Compound; Space group; Case; Method; Remark; Maximum zone-center phonon frequency (no LO-TO splitting) [cm⁻¹]
ZrTi₃S₈; C222; -; GFN1-xTB (tight binding); without LO-TO splitting; 408
hafnium(III) nitride; P6₃/mmc; +3.6% uniaxial strain parallel to [0001]; GGA-PBEsol; without LO-TO splitting; 608